HSE03 predicts that chalcopyrite CdSnP2 [I-42d] has a theoretical smallest direct gap of 0.995 eV. Experimentally, it has a band gap of 1.17 eV (chalcopyrite).